Nb (niobium), -3% uniaxial deformation along [001] | HSE06 hybrid DFT | average DOS within approximately ±0.2 eV of the Fermi level 1.274 states/eV per atom | average electron speed at the Fermi level 6.487 10⁵ m/s
RuCu4Al5 (space group C2/m) | DFT-LDA (remark: doubtful: it includes the strain energy of another functional's geometry) | E_form -0.27 eV per atom
VIr3 (space group Pm-3m), at 2 GPa | BEEF-vdW | average DOS within approximately ±0.2 eV of the Fermi level 0.573 states/eV per atom | average electron speed at the Fermi level 4.608 10⁵ m/s | modulus of rigidity (Hill average) 218.4 GPa | E_VRH 533.2 GPa | elastic stiffness coefficient c11 538.0 GPa | elastic stiffness coefficient c12 208.7 GPa
CI₃F (space group Pnma, no. 62), at 3 gigapascals | rVV10 | volume per atom 26.8 A^3/atom
ClF5 (space group Cmc21) | HSE06+D3 | theoretical density 2.502 g/cm^3 | mean nearest-neighbour distance 1.637 Å | ⟨d⟩ from the Cl site to its 5 NNs 1.648 Å
HfZrIrCo (space group F4̄3m, no. 216) | WC (remark: not the ground state) | average DOS within approximately ±0.2 eV of the Fermi level 0.978 states/eV per atom | average electron speed at the Fermi level 3.311 10⁵ m/s | near-EF spin polarization -18.52 % | maximum spin magnetic moment on a single atom 1.143 Bohr magnetons
Cs₂NaSbClF₅ (space group I4mm, no. 107) | PET-OMat-S+D3(BJ) (machine-learned potential) | elastic stiffness coefficient c44 8.46 GPa | Poisson's ratio from the Hill-averaged bulk and shear moduli 0.316 | vL (polycrystal) 3.265 km s⁻¹ | transverse sound velocity vt of the polycrystalline aggregate 1.695 km s⁻¹ | θD from the mean sound velocity 203.7 K
Hf₄MnCu (space group P4/mmm, no. 123), +1% uniaxial deformation along [100] | DFT (PBEsol) (remark: doubtful) | magnetization M 0.07 μB/atom
ordered InP₀.₅As₀.₅ (space group P6̄m2, no. 187) | HSE06 hybrid DFT (remark: doubtful: it includes the strain energy of another functional's geometry) | energy relative to the P3̄m1 ordering with 12% unlike pairs 2.592 meV atom⁻¹
ordered Hg₀.₂Zn₀.₈S₀.₂Se₀.₈ (space group I4̄m2, no. 119) | GW (G0W0 from HSE06) | calculated bandgap energy 2.03 eV
SrNiH₆ (space group R3̄m, no. 166) | WC | volume per atom 8.9 A^3/atom
ordered Ge₀.₆Sn₀.₄Se₀.₂Te₀.₈ (space group Imm2, no. 44), +3% equibiaxial strain in (001) | DFT (PBEsol) | strain energy 15.33 meV atom⁻¹ | average in-plane stress (σxx + σyy)/2 (tensile > 0) 2.936 GPa